* Zn2GaAsS2 in Cmc21: r2SCAN bulk elastic modulus 73 GPa
* Mg13Se7S6 in R-3: r2SCAN bulk elastic modulus 71 GPa